Simulation summary

compound	symmetry	system	functional	remark	result
YCuGa2Al4	P4/mmm	-	SCAN+rVV10	-	average volume per atom 17 Å³/atom
ZrRuNiSi2	I-4m2	-	LDA	-	electronic DOS in a window of about ±0.2 eV centered on the Fermi energy 0.465 states/eV per atom
Ga4Al3NSb6	R3m	-	optB88-vdW	-	theoretical band gap 0.0 eV
CoPt3O6	Cmmm, no. 65	at 4 GPa	HSE	not the ground state	net magnetic moment μ 0.3 μB/atom